DFT results

r²SCAN predicts that InBeF3 (No. 62) has a DOS effective mass m_d* of the conduction band of 1.3 m_0, a N_C (300 K) of 3.9e+19 cm⁻³, an energy separation between the two lowest conduction bands of 0.00 eV, an effective mass (holes) of 1.2 m_0, a hole DOS effective mass of 1.5 m_0 and a N_v at 300 K of 4.5e+19 cm⁻³.

r²SCAN predicts that CaSr11 (No. 123) has a maximum ρλ over the transport axes of 35.4 ×10⁻¹⁶ Ω m² and a degree of transport spin polarisation of 13 %.

r²SCAN predicts that Bi2PtZr3Hf3 (No. 189) has a K_0 of 122 GPa.

r²SCAN predicts that AlZnCa2 (No. 123) has a zinc 3d occupation number per atom of 10, a DOS-weighted average of E − E_F over occupied Zn 3d states of -7.15 eV, an aluminum 3p occupation number per atom of 3.2 and a DOS-weighted average of E − E_F over occupied Al 3p states of -1.21 eV.

r²SCAN gives Y4MgZn (P4/mmm) a density of states at the Fermi level of 0.86 per eV per atom.

r2SCAN+U shifted to the HSE06 gap predicts that CaV2P4O14 (No. 2) has a refractive index n at 40° from [010] (λ = 589 nm) of 1.68, a principal refractive index at 589 nm (52° from a) of 1.72 and a refractive index n for 589 nm light polarised at 47° to the c axis of 1.76.

r²SCAN gives ScCm(BO3)2 (No. 148) a site-projected magnetic moment of curium of 6.47 Bohr magnetons.

r²SCAN gives PdRhB (No. 12) a hyperbolic window width of 0.00 eV and an interband ε_2 averaged over 800–2500 nm of 41.